DFT results

[r²SCAN] SrLi2GeS2Se2 [C2] (remark: without LO-TO splitting): highest phonon wavenumber at q = 0 (without LO–TO splitting) = 389 cm-1
[r²SCAN] Rb2TaMnF6 [Fm-3m, #225] (remark: without LO-TO splitting): highest phonon wavenumber at q = 0 (without LO–TO splitting) = 483 cm-1
[GGA-PBEsol] CsNaCdO2 [C2/m, #12] (remark: without LO-TO splitting): highest phonon wavenumber at q = 0 (without LO–TO splitting) = 452 cm-1
[GGA-PBEsol] InAl2PAs2 [I-4m2, #119] (remark: without LO-TO splitting): highest phonon wavenumber at q = 0 (without LO–TO splitting) = 396 cm-1
[HSE] Ca3Mg2Cu2As4 [P-3m1, #164], lattice fixed to that of Sr3Mg2Cu2As4 (remark: without LO-TO splitting): highest phonon wavenumber at q = 0 (without LO–TO splitting) = 273 cm-1
[PET-MAD-S 1.6 (machine-learned potential)] AlIn3N2PAs [P1, #1], -3% uniaxial deformation along [001], cell otherwise fixed (remark: without LO-TO splitting): highest phonon wavenumber at q = 0 (without LO–TO splitting) = 674 cm-1
[r2SCAN+D3(BJ)] ZrAs2O6F2 [P-3m1], at 4 GPa (remark: without LO-TO splitting): highest phonon wavenumber at q = 0 (without LO–TO splitting) = 1033 cm-1
[r2SCAN+rVV10] InSbGeTe4 [R3m], +2% biaxial strain in the (0001) plane, other dimensions held (remark: without LO-TO splitting): highest phonon wavenumber at q = 0 (without LO–TO splitting) = 165 cm-1
[MACE-MPA-0 (machine-learned potential)] Ti6InSn [P-6m2, #187] (remark: without LO-TO splitting): highest phonon wavenumber at q = 0 (without LO–TO splitting) = 198 cm-1
[optB88-vdW] SnGe [P-3m1], at 1 GPa (remark: without LO-TO splitting): highest phonon wavenumber at q = 0 (without LO–TO splitting) = 219 cm-1
[GGA-PBEsol] Cd7Se3Te4 [R3m, #160] (remark: without LO-TO splitting): highest phonon wavenumber at q = 0 (without LO–TO splitting) = 190 cm-1
[HSE] Co2HfSi2 [I4/mmm, #139] (remark: without LO-TO splitting): highest phonon wavenumber at q = 0 (without LO–TO splitting) = 531 cm-1